Simulation summary

Formula & Space group & System & Theory & Remark & Result \\
\hline
monoclinic LiH$_4$PCO$_3$ & P2$_1$/c, #14 & +2.4% uniaxial strain parallel to [010] & r2SCAN+D3(BJ) & doubtful & reciprocal of the direction-averaged inverse hole effective mass 3.983 m_0 \\
tetragonal Fe$_4$Pt$_4$Ni & I4/mmm, #139 & - & EAM (force field) & - & single-crystal elastic constant C44 84.40 GPa; Poisson's ratio (Voigt–Reuss–Hill average) 0.384; longitudinal sound velocity v$_l$ (polycrystalline) 4.145 km s⁻¹; v$_t$ (polycrystal) 1.796 km s⁻¹; elastic Debye temperature θ$_D$ 260.4 K \\
tetragonal CsAgCdS$_2$ & I-4m2, #119 & - & DFT-PBEsol & - & average electron effective mass 0.21 m_0 \\
orthorhombic WMn$_2$AlB$_4$ & Pmmm, #47 & - & hybrid DFT (HSE06) & doubtful; without LO-TO splitting & highest-frequency Γ mode without LO–TO splitting 877 1/cm \\
monoclinic Pt$_3$Cu$_7$ & Cm, #8 & - & PET-OMat-S (machine-learned potential) & - & volume per atom 13.1 Å^3/atom \\
rhombohedral Li$_3$WO$_3$H$_3$ & R3, #146 & - & DD-RSH-CAM & - & calculated lowest direct bandgap 6.111 eV \\
Sn4Se3SC4N4F4 & Pm & -0.75% biaxial strain in the (001) plane & B3PW91 & - & calculated E$_g$ 3.72 eV \\
monoclinic Ga$_7$AlAs$_2$Sb$_6$ & Pm, #6 & - & WC & - & calculated E$_g$ 0.00 eV \\
trigonal LiMnIrO$_6$ & P312, #149 & - & DFT (r2SCAN) & doubtful & cell parameter a 4.984 Å; c lattice constant 4.423 Å; crystal density 6.109 g cm⁻³; average nearest-neighbor distance 1.913 Å \\
trigonal MgZn$_5$S$_5$Se & P3m1, #156 & - & rSCAN & - & reciprocal of the direction-averaged inverse hole effective mass 0.466 m_0 \\
orthorhombic Cd$_8$SeTe$_7$ & Pmm2, #25 & lattice parameters set to Hg$_8$SeTe$_7$ values & DFT (LDA) & - & average electron effective mass 0.03 m_0 \\
tetragonal HfVRuNi & P4mm, #99 & - & DFT-PBEsol & - & calculated E$_g$ 0.00 eV \\